Calculated properties

When As on Al's site in α-Al2O3 [R-3c] (charge -3, spin 1/2, about C1 symmetry, nucleus: Al with 6 O at 1.85 to 2.02 Å, 2.67 Å from the atom with the most spin) is calculated with PBEsol on HSE06 geometries (remark: this charge is never the stable one; the isotropic part lacks core polarization), the ²⁷Al isotropic hyperfine coupling constant is 35.6 MHz and the ²⁷Al anisotropic hyperfine constant b (A∥ = a + 2b) is 5.21 MHz.